First-principles data

Q: What does transition-state theory on r²SCAN+rVV10 give for a lone Ir adatom on 1.5% biaxially compressed Cu(110) (remark: not checked against measurements; a lower route may have been missed; the adatom is metastable, as it's lower once it enters or rearranges the surface; the prefactor is assumed, and may be tenfold off)?
A: The exchange rate per path with a surface atom at 25 °C is 2.1e+09 s⁻¹, the exchange rate per path with a surface atom at 100 °C is 9.6e+09 s⁻¹, the exchange rate per path with a surface atom at 250 °C is 5.4e+10 s⁻¹ and the exchange rate per path with a surface atom at 400 °C is 1.4e+11 s⁻¹.